First-principles data

1. Fr2K5O2Br3 [I4/mmm, No. 139]: r2SCAN+rVV10 nearest-neighbour bond length d(K–O) 2.59 Å, nearest-neighbour bond length d(Fr–O) 2.78 Å, nearest-neighbour bond length d(K–Br) 3.41 Å
2. La2Pd2Ag3 [C2/m, No. 12]: r²SCAN smallest palladium–palladium separation d_min 2.73 Å, nearest-neighbour bond length d(Pd–Ag) 2.80 Å, nearest-neighbour bond length d(La–Pd) 2.86 Å
3. Sc3RhGa3Ge2 [P-62m, No. 189]: r²SCAN nearest-neighbour bond length d(Rh–Ga) 2.58 Å, nearest-neighbour bond length d(Ga–Ge) 2.59 Å, nearest-neighbour bond length d(Sc–Rh) 2.75 Å
4. ScZnAl2 [P4/mmm, No. 123]: r²SCAN nearest-neighbour bond length d(Sc–Al) 2.87 Å, nearest-neighbour bond length d(Zn–Al) 2.87 Å